| Formula | Symmetry | System | experiment | Method | Remark | Result |
|---|---|---|---|---|---|---|
| fcc Ir | Fm-3m | - | - | DFT-PBE | - | average DOS within approximately ±0.2 eV of the Fermi level 0.902 states/eV per atom; average band velocity magnitude at EF 7.987 10⁵ m/s |
| MnP-type iridium monosilicide (001) surface | - | 6.3 Å film | - | DFT-PBE | doubtful: it includes the strain energy of another functional's geometry | surface energy per unit area 2.11 J/m^2 |
| WAl5 (10-10) surface | #182 | 12.6 Å film | - | DFT-PBE | - | average DOS within approximately ±0.2 eV of the Fermi level 0.340 states/eV per atom |
| hexagonal molybdenum phosphide | - | Sb-on-P substitution (SbP), under +2% of biaxial strain in the (0001) plane, 1 in 18 | - | DFT-PBE | - | cell length a 3.308 angstrom; c lattice constant 3.188 angstrom; average bond length at the dopant site (6 nearest neighbors) 2.627 angstrom; change in cell volume per atom 1.043 % |
| BiSbTe3 | #160 | - | - | DFT (LDA) | - | elastic stiffness constant C44 35.73 GPa; Poisson's ratio νH in the Hill approximation 0.245 |
| Si2CGe | #160 | P-on-C substitution (PC), 1 in 7 | - | DFT-PBEsol | doubtful | cell length a 3.497 angstrom; c lattice constant 17.74 angstrom; change in cell volume per atom 5.732 % |
| Zr2Pt2SiGe3 | #6 | - | - | DFT-PBE | - | average bond length from Si to its 10 closest atoms 2.854 angstrom; average bond length from Ge to its 10 closest atoms 2.885 angstrom |
| Sc3InN4 | #139 | Ge-on-In substitution (GeIn), 1 in 4 | - | PET-OMat-S (machine-learned potential) | - | ΔE_sub 0.65 eV |
| Co6PdPtSi8 | R3 | - | - | GFN1-xTB (tight binding) | - | K0 157 GPa |
| c-silicon | - | - | a = 5.431 Å (α, cF8, 298 K) | DFT-PBEsol | - | cell length a 5.432 angstrom |
| Cs2CdHgF6 | Fm-3m | - | - | PBE+D3 | doubtful: it includes the strain energy of another functional's geometry | E_form -2.27 eV atom⁻¹ |
| CdHgS2 | #156 | As-on-S substitution (AsS) (next to 1 Cd and 3 Hg), 1 in 18 | - | DFT (LDA) | doubtful: it includes the strain energy of another functional's geometry | ΔE_sub 1.69 eV |
| Ru4GeSi | #31 | - | - | DFT-r2SCAN | - | calculated band-gap energy 0.00 eV |
| PtNiSi2 (010) surface | #26 | 11.7 Å film | - | DFT-r2SCAN | - | work function 4.73 eV |
| Al4Se3S | #156 | Si-on-Al substitution (SiAl) (site 2 of 4), 1 in 16 | - | r²SCAN+D3(BJ)-ATM | - | calculated largest Eg near the Fermi energy 1.306 eV; calculated E_LUMO − E_HOMO 0.000 eV |
| In2GaP2As (010) surface | #44 | 12.3 Å film | - | DFT-PBEsol | - | electron affinity 4.09 eV |
| SiSn (10-10) surface | #186 | 3.7 Å film, hydrogen-capped | - | DFT-PBEsol | - | calculated band-gap energy 1.42 eV |
| AuAg2 | #164 | In-on-Ag substitution (InAg), 25% In | - | LDA+SOC | - | average DOS within approximately ±0.4 eV of the Fermi level 0.304 states/eV per atom |
| WReS2TeSe | Pm | - | - | PBE+D3(BJ) | - | average bond length from Se to its 3 closest atoms 2.532 angstrom; average bond length from Te to its 3 closest atoms 2.739 angstrom |
| YSi2 | P6/mmm | (11-20) surface, 4.1 Å film | - | DFT-PBEsol | - | surface energy per unit area 1.08 J/m^2 |
| LaMn2Ge2 (101) surface | #139 | 11.4 Å film | - | DFT-PBE | - | average DOS within approximately ±0.2 eV of the Fermi level 0.771 states/eV per atom; DOS spin polarization near EF -24.03 %; maximum spin magnetic moment on a single atom 3.114 μ_B |
| β-silicon nitride (0001) surface | #176 | 5.9 Å film | Si3N4 (phase not stated): mean surface energy = 1.8 J/m² (clean powder surface) | DFT-PBE | - | surface energy per unit area 2.57 J/m^2 |
| rock-salt cobalt monohydride | - | - | - | AM05 | - | magnetization M 0.60 μB per atom |
| Mg4SeSTe2 | Pm | - | - | DFT (LDA) | - | conduction-band effective mass 0.20 m_e |
| Mg5S3Se2 (010) surface | #8 | 6.1 Å film | - | DFT-PBE | - | ionization potential 5.93 eV |
| Al3InP4 | #215 | - | - | WC | - | atomic volume 21.9 Å^3/atom |
| delafossite CuInO2 | R-3m | (11-20) surface, 6.6 Å film | - | DFT-PBEsol | - | mean nearest-neighbour distance 1.889 angstrom; extent of the slab's atomic coordinates along the surface normal 5.008 angstrom; minimum interatomic distance 1.806 angstrom |
| calcium carbide-II (010) surface | - | 8.2 Å film | - | DFT (LDA) | doubtful: it includes the strain energy of another functional's geometry | surface energy per unit area 1.09 J/m^2 |
| TaWCo6 | P-6m2 | Pt substituting for Co (site 1 of 2), 16.7% Pt | - | DFT-PBE | - | average DOS within approximately ±0.4 eV of the Fermi level 0.762 states/eV per atom; DOS spin polarization near EF -11.53 %; cell spin magnetic moment 1.739 μ_B; maximum spin magnetic moment on a single atom 0.521 μ_B |
| InGaAlP3 | #8 | - | - | PBE0@PBE | - | calculated band-gap energy 2.90 eV |
| Ru2Ni | #164 | - | - | DFT-PBE | - | average DOS within approximately ±0.2 eV of the Fermi level 1.393 states/eV per atom; average band velocity magnitude at EF 3.647 10⁵ m/s |
| Ge2BiSbTe5 | #160 | Sc-on-Bi substitution (ScBi), 1 in 4 | - | SevenNet-0 (machine-learned potential) | doubtful: it includes the strain energy of another functional's geometry | ΔE_sub -2.04 eV |